First-principles data

the gas-phase dissociative electron attachment e⁻ + SiMe3(NiPr2) → SiMe3⁻ + NiPr2 | ωB97M-V//ωB97X-D3(BJ) (remark: not checked against measurements) | 0 K thermochemical threshold energy: 3.11 eV
gaseous ZnF2 | PBE0-D3(BJ) | dipole moment μ: 0.00 D | energy of the highest occupied molecular orbital: -10.58 eV | calculated E_gap (HOMO-LUMO): 8.65 eV | zero-point vibrational energy: 10.4 kJ/mol | S°(298 K): 252 J/(mol K) | harmonic wavenumber of the most intense infrared absorption: 787 cm⁻¹
first transition state of the Si-N bond-breaking wet-etch reaction between aqueous HCl and Si(NHSiH3)2F-NHSiH3 (SiN_x cluster model), 3 further explicit waters, etchant at 1 mol/L, its parts already together, associative path; at this point: Si-Cl forms | ωB97M-V/SMD//B3LYP-D4 | Si-N WBO (bond to leaving group): 0.57 | central Si atomic charge (IAO): 1.79 e | partial charge on the leaving nitrogen from intrinsic atomic orbital analysis: -0.96 e | Wiberg bond index of the forming Si–Cl bond: 0.22
amorphous In-Ga-Zn oxide (In:Ga:Zn = 3:1:2), O atom (bonded to 2 In and 1 Ga; 3.04 Å from the defect) at an O vacancy holding two H (charge +2; as one H on metal and a hydroxyl; the missing O was bonded to 4 In; nearest metals In at 2.0 Å, In at 2.2 Å, In at 2.3 Å, In at 2.5 Å and Ga at 3.5 Å) | LAK on r2SCAN geometries (remark: such values missed their lab check; a learned potential made the glass; includes a lasting rearrangement of the glass) | NQCC C_Q for ¹⁷O: 4.06 MHz
Me-amd* + SiI2* formation from SiI2N(C(CH3)(NCH3))(CH3)* on (111)-oriented, Ni/Si-terminated NiSi, Me-amd: N,N'-dimethylacetamidinate | harmonic transition-state theory on r2SCAN+rVV10//rev-vdW-DF2 (remark: the same calculation in rev-vdW-DF2 missed its lab check on barriers; only an estimate, as no saddle converged) | log10 of the rate constant of the forward reaction in s⁻¹ at 200 °C: 6.8 | log10 of the rate constant of the forward reaction in s⁻¹ at 300 °C: 7.8 | log10 of the rate constant of the forward reaction in s⁻¹ at 400 °C: 8.5
gas-phase reaction Al(C2H5)2(MeCp) → AlH(C2H5)(MeCp) + C2H4 | RPBE//PBE0-D3(BJ) (remark: the same calculation in ωB97M-V missed its lab check on main-group barriers) | Eyring activation enthalpy at 298 K (single step): 134.4 kJ/mol
freestanding (110)-oriented monoclinic Hf0.5Zr0.5O2 (P21/c) thin film with a thickness of 4 cation layers, layered order with Hf and Zr each on every other plane, no surface passivation | one-shot HSE06 on r2SCAN+rVV10 orbitals and geometries (remark: not checked against measurements; the k-mesh can miss a band edge) | average ionization potential of the two surfaces: 6.89 eV | electron affinity averaged over both surfaces: 1.53 eV | calculated band gap (counting any surface states): 5.4 eV
orthorhombic HfO2 (Pca2_1), N replacing O, lowest-energy configuration for each charge state | HSE06 hybrid DFT (remark: not checked against measurements) | E_f(strained) − E_f(unstrained) for q = -1 at EF = E_VBM, hydrostatic ΔV/V0 = -1.5%: 60 meV | E_f(strained) − E_f(unstrained) for q = -1 at EF = E_VBM, hydrostatic ΔV/V0 = +1.5%: -51 meV | strain-induced shift in formation energy under -2% in-plane biaxial strain on (001), q = -1, EF = E_VBM: 53 meV | strain-induced shift in formation energy under +2% in-plane biaxial strain on (001), q = -1, EF = E_VBM: -47 meV | formation energy change ΔE_form at the VBM for defect charge -1 (uniaxial stress ∥ [100], -1% strain): -14 meV | formation energy change ΔE_form at the VBM for defect charge -1 (uniaxial stress ∥ [100], +1% strain): 16 meV